## orthorhombic AsCoO4 in Imma, orthorhombic
DFT (r2SCAN) results
calculated band-gap energy: 1.98 eV

## N5ScZr4, (110) film, ~10 Å slab cut parallel to {210} of the cubic parent structure, with P occupying the outermost N sites
hybrid DFT (HSE06) results
calculated band-gap energy: 0.00 eV

## monoclinic AlO3V(1 0 0) in P21/m, monoclinic, film thickness 19.6 Å
hybrid DFT (HSE06) results
remark: not the ground state
calculated band-gap energy: 2.64 eV

## orthorhombic ordered Ga0.75Al0.25Sb0.5As0.5 in Amm2, orthorhombic
DFT (r2SCAN) results
calculated band-gap energy: 0.37 eV

## hexagonal GeHfTi(10-10) in P-62m, hexagonal, film thickness 18.2 Å
hybrid DFT (HSE06) results
calculated band-gap energy: 0.00 eV

## tetragonal GeV7 in I4/mmm, tetragonal
r²SCAN+SOC results
calculated band-gap energy: 0.00 eV

## cubic InIr4Se8 in F-43m, cubic
MS-PBEl results
calculated band-gap energy: 0.00 eV

## Sc2Co2Si in C2/c, (010) surface, 10.0 Å film
DFT (PBEsol) results
calculated band-gap energy: 0.00 eV

## hexagonal Ge2HfRh3(10-10) in P63/mmc, hexagonal, film thickness 11.0 Å
r²SCAN+SOC results
calculated band-gap energy: 0.00 eV

## rhombohedral BiKSSe(11-20) in R3m, rhombohedral, film thickness 8.3 Å
HSE12s results
calculated band-gap energy: 2.55 eV

## tetragonal FeNiSi2Zr(1 0 0) in I-4m2, tetragonal, film thickness 5.6 Å
DFT (PBEsol) results
calculated band-gap energy: 0.00 eV

## Pd2NiSn in P4/mmm
DFT (PBEsol) results
calculated band-gap energy: 0.00 eV

## MgNbZn2 in P4/mmm, (110) surface, 4.1 Å film
DFT (r2SCAN) results
calculated band-gap energy: 0.00 eV

## tetragonal GeSbTa(1 0 0) in P4/nmm, tetragonal, film thickness 7.4 Å
HISS+SOC results
calculated band-gap energy: 0.00 eV

## Zr2Ir6B in Fm-3m, (111) surface, 13.9 Å film
hybrid DFT (HSE06) results
calculated band-gap energy: 0.00 eV

## SrTl, (110) film, about 8 Å thick, with barium in place of the outermost strontium
WC results
calculated band-gap energy: 0.00 eV

## monoclinic Al2GaInN3P in Cm, monoclinic
hybrid DFT (HSE06) results
calculated band-gap energy: 0.59 eV

## monoclinic BeMg2SSeTe in Cm, monoclinic
hybrid DFT (HSE06) results
calculated band-gap energy: 2.84 eV

## rhombohedral Co2IrSc4(10-11) in R-3m, rhombohedral, film thickness 11.2 Å
vdW-DF-cx results
calculated band-gap energy: 0.00 eV

## rhombohedral AlBa2Pd6Sb(11-20) in R-3m, rhombohedral, film thickness 13.7 Å
DFT (PBEsol) results
calculated band-gap energy: 0.00 eV

## alpha-TeO2 in P41212, (101) surface, 12.2 Å film
WC results
calculated band-gap energy: 2.43 eV
measured: bulk TeO2 (α, P41212): optical gap = 3.75 eV

## rhombohedral ordered Hf0.5Ti0.5VN2(11-20) in R3m, rhombohedral, film thickness 4.5 Å
MGGAC results
calculated band-gap energy: 0.00 eV

## Zr2CoGe in Pmc21
hybrid DFT (HSE06) results
calculated band-gap energy: 0.00 eV

## monoclinic AgO6Sr5(0 1 0) in C2/m, monoclinic, film thickness 5.3 Å
DFT (PBEsol) results
calculated band-gap energy: 0.00 eV